Computed values

ordered CdSe0.25S0.75 (Cm) by GGA-PBE (remark: doubtful: it includes the strain energy of another functional's geometry) → formation energy referenced to the P63mc phases of CdSe and CdS 5.362 meV/atom
ordered CdSe0.75S0.25 (Cm) by GGA-PBE (remark: doubtful: it includes the strain energy of another functional's geometry) → formation energy referenced to the P63mc phases of CdSe and CdS 5.032 meV/atom